First-principles data

| formula | symmetry | system | method | remark | ²⁹Si Fermi contact term [MHz] | anisotropic HF interaction constant b for ²⁹Si (defined by A∥ = a + 2b) [MHz] |
|---|---|---|---|---|---|---|
| diamond cubic Si | Fd-3m | Fe on Si's site, charge 0, spin 2, about Cs symmetry, nucleus: Si with 3 Si at 2.33 to 2.37 Å and 1 Fe at 2.39 Å, 2.39 Å from the atom with the most spin, mean of 2 alike | DD-PBE0 on HSE06 geometries | the isotropic part lacks core polarization | -3.25 | -2.70 |
| 4H-SiC | P63mc | interstitial F next to interstitial O, 4H polytype, charge 0, spin 1/2, about Cs symmetry, nucleus: Si with 1 O at 1.75 Å, 1 F at 1.80 Å and 3 C at 1.89 Å, 2.72 Å from the atom with the most spin | PBEsol on HSE06 geometries | this charge is never the stable one; the isotropic part lacks core polarization | -45.1 | -4.54 |
| beta-silicon nitride | - | Ti on the Si site (TiSi), charge -2, spin 1, about Cs symmetry, nucleus: Si with 4 N at 1.72 to 1.74 Å, 4.66 Å from the atom with the most spin | DD-PBE0 on HSE06 geometries | the isotropic part lacks core polarization | -12.1 | -0.67 |